| Formula | Space group | Theory | Remark | Direction-averaged hole mass mh (harmonic mean) [mₑ] |
|---|---|---|---|---|
| pyrite FeS2 | Pa-3 | DFT-PBE | doubtful | 1.726 |